BaNiRhGe2 in I-4m2 by PBEsol => elastic tensor component C33 70.72 GPa, elastic tensor component C44 46.67 GPa, polarization-averaged intraband plasma energy 3.487 eV, ω_p (basal plane) 3.766 eV, unscreened plasma frequency along c 2.850 eV, bulk resistivity × MFP, directional mean 16.16 10⁻¹⁶ Ω m²
TaCuGeSi in P4/nmm by HSE06 => elastic tensor component C33 252.5 GPa, elastic tensor component C44 100.8 GPa, Voigt-Reuss-Hill Poisson ratio ν_VRH 0.261, polycrystalline longitudinal elastic wave velocity v_l 5.478 km/s, S-wave velocity of the polycrystalline material 3.117 km/s, elastic Debye temperature θ_D 422.9 K
TaRh5 in P-62m by PBEsol => elastic tensor component C33 517.0 GPa, elastic tensor component C44 111.6 GPa, polarization-averaged intraband plasma energy 4.397 eV, ω_p (basal plane) 4.013 eV, unscreened plasma frequency along c 5.079 eV, bulk resistivity × MFP, directional mean 7.909 10⁻¹⁶ Ω m²
ZrTa3Cr8 in P-4m2 by PBEsol => elastic tensor component C33 345.1 GPa, elastic tensor component C44 88.96 GPa, Voigt-Reuss-Hill Poisson ratio ν_VRH 0.347, polycrystalline longitudinal elastic wave velocity v_l 5.786 km/s, S-wave velocity of the polycrystalline material 2.800 km/s, elastic Debye temperature θ_D 391.5 K
LaTi2AlC in P4/mmm by PBEsol => elastic tensor component C33 217.8 GPa, elastic tensor component C44 26.49 GPa, Voigt-Reuss-Hill Poisson ratio ν_VRH 0.287, polycrystalline longitudinal elastic wave velocity v_l 5.925 km/s, S-wave velocity of the polycrystalline material 3.237 km/s, elastic Debye temperature θ_D 407.1 K
MgV2Rh3 in P4/mmm by PBEsol => elastic tensor component C33 238.2 GPa, elastic tensor component C44 101.4 GPa, polarization-averaged intraband plasma energy 5.057 eV, ω_p (basal plane) 5.442 eV, unscreened plasma frequency along c 4.180 eV, bulk resistivity × MFP, directional mean 7.587 10⁻¹⁶ Ω m²
Zr2TaNbGe2 in P-4m2 by HSE06 => elastic tensor component C33 339.3 GPa, elastic tensor component C44 93.97 GPa, Voigt-Reuss-Hill Poisson ratio ν_VRH 0.294
InC3O6H3 in R3m by PBEsol => elastic tensor component C33 105.7 GPa, elastic tensor component C44 19.75 GPa, Voigt-Reuss-Hill Poisson ratio ν_VRH 0.379, polycrystalline longitudinal elastic wave velocity v_l 5.756 km/s, S-wave velocity of the polycrystalline material 2.541 km/s, elastic Debye temperature θ_D 412.3 K
Pt2Cu3Al3 in P-62m by PBEsol => elastic tensor component C33 255.1 GPa, elastic tensor component C44 67.12 GPa, Voigt-Reuss-Hill Poisson ratio ν_VRH 0.332, polycrystalline longitudinal elastic wave velocity v_l 4.966 km/s, S-wave velocity of the polycrystalline material 2.488 km/s, elastic Debye temperature θ_D 346.1 K
Sc3PdAl3Si2 in P-62m by PBEsol => elastic tensor component C33 200.9 GPa, elastic tensor component C44 99.71 GPa, Voigt-Reuss-Hill Poisson ratio ν_VRH 0.231, polycrystalline longitudinal elastic wave velocity v_l 7.187 km/s, S-wave velocity of the polycrystalline material 4.250 km/s, elastic Debye temperature θ_D 547.5 K
CsSrCO3F in P-6m2 by PBEsol => elastic tensor component C33 85.84 GPa, elastic tensor component C44 15.65 GPa, Voigt-Reuss-Hill Poisson ratio ν_VRH 0.305, polycrystalline longitudinal elastic wave velocity v_l 4.284 km/s, S-wave velocity of the polycrystalline material 2.269 km/s, elastic Debye temperature θ_D 292.2 K
MgLaAg2Ga2 in P-3m1 by HSE06 => elastic tensor component C33 94.68 GPa, elastic tensor component C44 34.49 GPa, Voigt-Reuss-Hill Poisson ratio ν_VRH 0.294, polycrystalline longitudinal elastic wave velocity v_l 4.106 km/s, S-wave velocity of the polycrystalline material 2.218 km/s, elastic Debye temperature θ_D 265.6 K